First-principles data

At the r²SCAN level, MgGa2 (Cmmm) shows a gallium 4s occupation number per atom of 1.3, a gallium 4s band centre (filled states only, Fermi level at zero) of -5.77 eV, a gallium 4p occupation number per atom of 2.3 and a gallium 4p band centre (filled states only, Fermi level at zero) of -3.70 eV.

At the r²SCAN level, CaCoNiB2 (I-4m2) shows an absorption cross section per unit volume of a small sphere in water from 400 to 700 nm of 21 μm²/μm³ and an absorption cross section per unit volume of a small sphere in water from 700 to 1350 nm of 7.9 μm²/μm³.

According to r²SCAN+rVV10, Mg2In5Bi5 (C2/m) has an ε_1 at 633 nm of -14 and an imaginary dielectric function ε_2(633 nm) of 35.

At the r²SCAN level, La2Rh4AlSi3 (P-4m2) shows an unscreened Drude plasma frequency ħω_p of 3.83 eV, a minimum unscreened ħω_p over polarizations of 2.43 eV, an energy of the lowest-lying plasmon of 15.33 eV, a plasmonic FOM (−Re ε/Im ε) at 633 nm of 0.13, a solar absorptance of an opaque sample of 42 % and a visible light transmittance of a 10 nm film of 33 %.

According to r²SCAN, DyGaO3 (Pnma) has a Bader partial charge averaged over Dy sites of 2.20 e, a Bader partial charge averaged over Ga sites of 1.99 e and a Bader partial charge averaged over O sites of -1.40 e.

According to r²SCAN shifted to the HSE06 gap, Y2Ag2SeS3 (Cm) has a theoretical absorption onset energy minus bandgap of 0.60 eV, an energy at which direct absorption first reaches 10 per micrometre of 3.18 eV, a coefficient of direct absorption for 589 nm light of 0.014 per μm and a η_max of an ideal 0.5 μm thick solar cell (direct transitions only) of 7.6 %.

According to r²SCAN, Hf2ZrNiRh2Al3 (Amm2) (remark: metallic, and in good metals electrons carry most of the heat) has a B/G of 2.56, a speed of sound (longitudinal) of 5.26 km/s, a S-wave velocity V_S of 2.66 km/s, a mean sound velocity v_m of 2.98 km/s, a T_Debye of 349 K and a minimum lattice thermal conductivity κ_min of 0.91 W/(m·K).

According to r²SCAN, Mg6ZnIn (P-6m2) has a minimum Mg–Mg interatomic distance of 3.03 Å, a shortest Mg–Zn bond length of 3.05 Å and a shortest Mg–In bond length of 3.08 Å.

According to r²SCAN, La11Cu4Si6 (C2/m) has an elastic stiffness constant C44 of 37.8 GPa, an elastic stiffness constant C55 of 20.5 GPa, an elastic stiffness constant C66 of 32.0 GPa, an elastic stiffness constant C15 of -3.7 GPa, an elastic stiffness constant C25 of -0.2 GPa and an elastic stiffness constant C35 of -3.4 GPa.

At the r²SCAN level, NbPd12Au3 (P4/mmm) shows a Drude plasma energy ħΩ_p of 3.79 eV, an rms band velocity at the Fermi level of 3.35 ×10⁵ m/s, a ρλ of 14.3 ×10⁻¹⁶ Ω m², a lowest Drude plasma frequency of 3.11 eV, an ω_p,max of 4.08 eV and a ρ × λ (best axis) of 12.5 ×10⁻¹⁶ Ω m².

According to r²SCAN, LaMgPdSn2 (I-4m2) has an electronic density of states N(E_F) with SO coupling of 0.26 per eV per atom.

According to r²SCAN, BaYSn2 (P4/mmm) has an average atomic basin volume of barium from Bader analysis of 30.1 Å^3, an average atomic basin volume of yttrium from Bader analysis of 18.1 Å^3 and an average atomic basin volume of tin from Bader analysis of 40.1 Å^3.